{"formula": "Si2H6 adsorbed on (112)-oriented, Si-terminated tetragonal MoSi2 after prior adsorption of 4.8 Cl atoms/nm²", "case": "1.24 nm² cell", "xc": "rev-vdW-DF2", "longest Si-H bond length within the adsorbate [Å]": 1.50, "Si-Si bond length within the adsorbate [Å]": 2.36}
{"formula": "Si3H8 adsorbed on Si-terminated MnP-type RhSi(011) (axes b < a < c) precovered with 7.6 Cl per nm²", "case": "1.58 nm² cell", "xc": "rev-vdW-DF2", "remark": "an adsorbed state may be short-lived", "longest Si-H bond length within the adsorbate [Å]": 1.50, "Si-Si bond length within the adsorbate [Å]": 2.35}
{"formula": "Si3H8 adsorbed on Ni/Si-terminated NiSi(111) precovered with 1.9 Me-amd per nm²", "case": "1.54 nm² cell, Me-amd: N,N'-dimethylacetamidinate", "xc": "rev-vdW-DF2", "remark": "the layer rearranges into a higher form than its reference, and a lower one may exist; an adsorbed state may be short-lived; it may split as it lands; the search may have missed a lower arrangement of the layer", "longest Si-H bond length within the adsorbate [Å]": 1.51, "longest Si-Si bond length within the adsorbate [Å]": 2.36}